Simulation summary

Formula  System  Functional  Remark  Result
CH3CH(CH3)NCHCH adsorbate on Ni2Al3(10-11), Al-terminated  -  rev-vdW-DF2  -  shortest interfacial C–Al bond, adsorbate C to surface Al 2.06 Å; shortest interfacial N–Al bond, adsorbate N to surface Al 1.94 Å; r_max(C–C), adsorbate-internal bonds 1.53 Å; longest intra-adsorbate C-N bond length 1.49 Å
CHCHCCH adsorbate on NiAl(100), Al-terminated  -  rev-vdW-DF2  -  shortest interfacial C–Al bond, adsorbate C to surface Al 1.99 Å; intra-adsorbate C–H bond length 1.10 Å; r_max(C–C), adsorbate-internal bonds 1.51 Å
Ru(acac)2(CO)2 adsorbed on Al-terminated RuAl(100) precovered with 1.9 acac per nm²  1.61 nm² cell, acac: acetylacetonate  rev-vdW-DF2  an adsorbed state may be short-lived  shortest interfacial C–Al bond, adsorbate C to surface Al 2.54 Å; longest intra-adsorbate Ru-C bond length 2.33 Å